{"compound": "bare Rh(111)", "system": "band of the umbrella of CH3 bonded to Al and Rh (one mode per cell) at the reacting site before the step Cl* + AlMe2* → AlMe2Cl (earlier: AlMe2Cl monomer dissociates at its bond to Cl), 1.0 nm² cell", "method": "DFT (PBEsol)", "remark": "not checked against measurements", "out-of-plane IR intensity per cell [km/mol]": 0.7}
{"compound": "Cd1 Mg3 Te4", "space_group": "P-43m, #215", "system": "substitutional zirconium on the magnesium site, an ordered alloy", "method": "DD-RSH-CAM", "remark": "spin-orbit coupling matters here, and is left out; less sure for a partly filled d or f shell", "(1+/2+) double donor level above the valence band [eV]": 1.27, "(1+/2+) double donor level below the conduction band [eV]": 2.09, "(0/1+) donor level above the valence band [eV]": 2.19, "(0/1+) donor level below the conduction band [eV]": 1.17}
{"compound": "the reaction RuCp2* → Ru(Cp)* + (Cp)* on Ru(10-15) precovered with 8.9 CO per nm²", "system": "1.69 nm² cell", "method": "harmonic transition-state theory on r²SCAN+rVV10//rev-vdW-DF2", "remark": "the same calculation in rev-vdW-DF2 missed its lab check on clean surfaces' barriers; the saddle has no imaginary mode on a rigid slab; any barrier to entering the layer is left out; may be too fast, as any rise to the separated fragments isn't counted", "log10 of the reactive sticking coefficient at 300 °C, neglecting site blocking by the layer": 0.0}
{"compound": "hydroxylated (-111) face of monoclinic-phase HfO2 bearing 2.3 terminal and 2.3 bridging OH groups per square nanometer", "system": "Al atom (in AlClHO; bonded to O and Cl, and to 2 O of the surface) of the adsorbed product of the step O-AlMeCl* + H2O → O-AlCl(OH)* + CH4 (earlier: AlMe2Cl monomer binds at O-H and loses Me as CH4), coverage 0.76 per nm²", "method": "PBEsol ΔSCF on r²SCAN+rVV10 geometries", "remark": "not checked against measurements; the product may have lower forms", "Al 2p3/2 core-electron binding energy shift (ΔCEBE) relative to Al attached to 2 C and Cl in an isolated (CH3)2AlCl molecule [eV]": -0.99}